First-principles data

Formula	Case	Method	Remark	Length of the shortest adsorbate-to-surface Al-O bond [angstrom]	Shortest H···N hydrogen-bond distance (surface O-H donor) [angstrom]	Largest Al-N bond length change, adsorbed minus free molecule [angstrom]	Largest C-N bond length change, adsorbed minus free molecule [angstrom]
Al(NMe2)3 adsorbed on α-cristobalite SiO2(101) with 4.9 single silanols per nm²	coverage 0.61 per nm², intact	r2SCAN+rVV10	at best metastable, as a reacted form is lower in r2SCAN+rVV10	1.93	1.52	0.079	0.025